Simulation summary

r2SCAN+rVV10 gives Sr2SeS (space group P4/nmm) a Se 4p electron count per atom (filled states) of 5.5, an occupied Se 4p band centre relative to the VBM of -1.13 eV, a S 3p electron count per atom (filled states) of 5.5 and an occupied S 3p band centre relative to the VBM of -1.31 eV.